Calculated properties

Q: What does ωB97X-D3(BJ) give for gaseous CH3CHF⁻ (singlet, anion of: 1-fluoroethyl radical)?
A: The d(C-F) is 1.502 angstrom, the interatomic distance d(C-C) is 1.523 angstrom, the C-H bond length (min.) is 1.098 angstrom and the max. C-H bond distance is 1.114 angstrom.

Task: estimate the ωB97X-D3(BJ) result for gaseous CHF2O⁻ (singlet, anion of: difluoromethoxy radical).
Answer: d(C-F) 1.483 angstrom, R_C–H 1.110 angstrom and R_C–O 1.231 angstrom

Q: What does ωB97X-D3(BJ) give for gaseous CF3SF5⁻ (doublet, anion of: trifluoromethylsulfur pentafluoride)?
A: The d(C-F) is 1.336 angstrom, the R_S–C is 1.924 angstrom, the S-F bond length (min.) is 1.670 angstrom and the max. S-F bond distance is 1.976 angstrom.

Task: estimate the ωB97X-D3(BJ) result for gaseous C2F2⁺ (doublet, cation of: difluoroacetylene).
Answer: d(C-F) 1.228 angstrom and interatomic distance d(C-C) 1.228 angstrom